Simulation summary

PBEsol run on Si3N4 (space group P63/m, #176), β-Si3N4 prototype, uniaxial strain εzz with z ⊥ (0001), εxx = εyy = εxy = 0 (remark: not checked against measurements) finished: ideal strength with lateral strains fixed at zero (first peak in true stress) = 58.8 GPa, engineering tensile strain at peak stress = 27 %
PBEsol run on GaAs (space group F-43m), in uniaxial strain normal to (111), lateral lattice held (remark: not checked against measurements; in r2SCAN an instability sets in before the peak) finished: ideal strength with lateral strains fixed at zero (first peak in true stress) = 12.5 GPa, engineering tensile strain at peak stress = 15 %
PBEsol run on C (space group Fd-3m, #227), one-dimensional strain normal to (100), laterally clamped (remark: not checked against measurements; in r2SCAN an instability sets in before the peak) finished: ideal strength with lateral strains fixed at zero (first peak in true stress) = 228.0 GPa, engineering tensile strain at peak stress = 39 %